Q: What does DFT (PBEsol) give for the (010) surface of Ti2HfCN2 in Imm2 (8.7 Å film)?
A: The nearest-neighbor distance averaged over all atoms is 2.076 angstrom, the separation of the film's two opposite outermost atomic planes is 6.613 angstrom and the shortest interatomic contact is 1.988 angstrom.

Task: estimate the DFT (PBEsol) result for the (11$\bar{2}$0) surface plane of GaAlNP in P3m1, #156 (3.5 Å film).
Answer: nearest-neighbor distance averaged over all atoms 1.982 angstrom, separation of the film's two opposite outermost atomic planes 2.747 angstrom and shortest interatomic contact 1.781 angstrom

Task: estimate the DFT (PBEsol) result for the (11$\bar{2}$0) surface plane of IrPd in R$\bar{3}$m, #166 (9.5 Å film).
Answer: nearest-neighbor distance averaged over all atoms 2.636 angstrom, separation of the film's two opposite outermost atomic planes 8.234 angstrom and shortest interatomic contact 2.567 angstrom

Task: estimate the PBE+D3(BJ) result for a 2D slab of PdTa$_2$S$_3$Se$_3$ in Cm, #8 (2 layers).
Answer: nearest-neighbor distance averaged over all atoms 2.455 angstrom, distance between the outermost atomic planes 9.758 angstrom and avg. interlayer spacing 5.936 angstrom

Task: estimate the DFT (PBEsol) result for the (001) surface plane of AuBe in P2$_1$3, #198 (9.3 Å film).
Answer: nearest-neighbor distance averaged over all atoms 2.381 angstrom, separation of the film's two opposite outermost atomic planes 7.634 angstrom and shortest interatomic contact 2.322 angstrom

Q: What does r2SCAN meta-GGA give for the (100) surface plane of LaSiGeTaO$_8$ in I$\bar{4}$m2, #119 (10.4 Å film)?
A: The nearest-neighbor distance averaged over all atoms is 1.774 angstrom, the separation of the film's two opposite outermost atomic planes is 9.302 angstrom and the shortest interatomic contact is 1.624 angstrom.

Task: estimate the DFT (PBE) result for the (11-20) surface of FeNi in P-6m2 (8.8 Å film).
Answer: nearest-neighbor distance averaged over all atoms 2.454 angstrom, separation of the film's two opposite outermost atomic planes 7.470 angstrom and shortest interatomic contact 2.438 angstrom

Q: What does DFT (PBE) give for the (010) surface plane of Sc$_2$TiSiO$_7$ in Cm, #8 (8.8 Å film)?
A: The nearest-neighbor distance averaged over all atoms is 1.782 angstrom, the separation of the film's two opposite outermost atomic planes is 7.723 angstrom and the shortest interatomic contact is 1.630 angstrom.

Q: What does DFT (PBEsol) give for the (110) surface plane of NbTe$_4$ in P4/mcc, #124 (13.8 Å film)?
A: The nearest-neighbor distance averaged over all atoms is 2.826 angstrom, the separation of the film's two opposite outermost atomic planes is 13.24 angstrom and the shortest interatomic contact is 2.732 angstrom.

Q: What does r2SCAN meta-GGA give for the (111) surface plane of L12 Au$_3$Cu (9.2 Å film)?
A: The nearest-neighbor distance averaged over all atoms is 2.767 angstrom, the separation of the film's two opposite outermost atomic planes is 7.013 angstrom and the shortest interatomic contact is 2.730 angstrom.

Q: What does DFT (PBEsol) give for the (100) surface of TaZrCu in I4mm (4.3 Å film)?
A: The nearest-neighbor distance averaged over all atoms is 2.669 angstrom, the separation of the film's two opposite outermost atomic planes is 2.785 angstrom and the shortest interatomic contact is 2.480 angstrom.

Q: What does DFT (PBEsol) give for the (110) surface plane of TiVMnFe in P4mm, #99 (8.1 Å film) (remark: doubtful)?
A: The nearest-neighbor distance averaged over all atoms is 2.375 angstrom, the separation of the film's two opposite outermost atomic planes is 6.338 angstrom and the shortest interatomic contact is 2.304 angstrom.

Task: estimate the r2SCAN+D3(BJ) result for a 2D slab of TiSnTaS$_6$ in R3, #146 (1 layer).
Answer: nearest-neighbor distance averaged over all atoms 2.426 angstrom, distance between the outermost atomic planes 2.823 angstrom and a 6.194 angstrom

Task: estimate the DFT (PBEsol) result for a sheet of Ta2Mo2Se5S3.
Answer: nearest-neighbor distance averaged over all atoms 2.463 angstrom, distance between the outermost atomic planes 3.425 angstrom, a 6.619 angstrom, lattice constant b 11.46 angstrom, average distance from Mo to its 6 nearest neighbors 2.494 angstrom and average distance from Ta to its 6 nearest neighbors 2.514 angstrom

Task: estimate the DFT (PBEsol) result for the (11-20) surface of CoFe in R-3m (5.0 Å film).
Answer: nearest-neighbor distance averaged over all atoms 2.388 angstrom, separation of the film's two opposite outermost atomic planes 3.710 angstrom and shortest interatomic contact 2.368 angstrom

Q: What does DFT (PBE) give for the (100) surface plane of TiO$_2$(B) (11.7 Å film)?
A: The nearest-neighbor distance averaged over all atoms is 1.850 angstrom, the separation of the film's two opposite outermost atomic planes is 10.17 angstrom and the shortest interatomic contact is 1.732 angstrom.